Calculated properties

We ran PBEsol on Zn3Ga5 [R-3m] and found that its bulk modulus is 67 GPa.
We ran mTASK on OsSbTe(110) [P21/c] (8.9 Å thick) and found that its work function is 4.3 eV.